We ran LAK on r²SCAN geometries on an In atom (bonded to 5 O; 3.52 Å from the defect) at an O vacancy (charge +2; the missing O was bonded to 1 Ga and 3 Zn; nearest metals Zn at 1.8 Å, Ga at 2.0 Å, Zn at 2.8 Å, Zn at 2.8 Å and In at 3.5 Å) in low-density a-InGaZnO4 model with ρ = 5.24 g·cm⁻³ (remark: such values missed their lab check, which had only other elements; a learned potential made the glass; includes a lasting rearrangement of the glass) and found that its ¹¹⁵In quadrupole coupling C_Q (eQV_zz/h) is 235 MHz.